According to mBJ, C8O4S2 (Pca21) has an electron effective mass m* of 5.66 m₀. At the LDA level, tetragonal Na2AlH5 (P4/mmm) (+3.6% equibiaxial strain in (110)) shows an electron effective mass m* of 0.42 m₀. According to r2SCAN, orthorhombic ordered Si1.5Ge0.5C (Cmc2_1) has an electron effective mass m* of 0.31 m₀. At the LDA level, trigonal Ge6SSeTe4 (P-3m1) (remark: doubtful) shows an electron effective mass m* of 0.09 m₀. At the r2SCAN level, orthorhombic IrAsTe (Pca2_1) (-0.75% axial strain in the [010] direction) shows an electron effective mass m* of 0.81 m₀. At the r2SCAN+D3(BJ) level, triclinic C18H12F4 (P-1) (+2% [010] uniaxial strain, lateral dimensions fixed) (remark: doubtful) shows an electron effective mass m* of 1.19 m₀. At the BEEF-vdW level, C10H4Cl5NO2S (P-1) (-2% uniaxial strain along [001]) shows an electron effective mass m* of 5.29 m₀. At the mBJ level, tetragonal RaAgSF (P4/nmm) (+3% [001] uniaxial strain, lateral dimensions fixed) shows an electron effective mass m* of 0.43 m₀. According to PBEsol, rhombohedral ordered Mg0.6Hg0.4Se0.2Te0.8 (R3m) (-1% equibiaxial strain in (0001)) has an electron effective mass m* of 0.06 m₀. At the HSE06 level, rhombohedral MgCN2 (R-3m) (-3% [0001] uniaxial strain, lateral dimensions fixed) shows an electron effective mass m* of 0.88 m₀. At the r2SCAN level, cubic Cs2LiYI6 (Fm-3m) shows an electron effective mass m* of 1.00 m₀. According to r2SCAN-L, monoclinic CaMg5Se6 (C2/m) (-0.8% equibiaxial strain in (100)) has an electron effective mass m* of 0.37 m₀.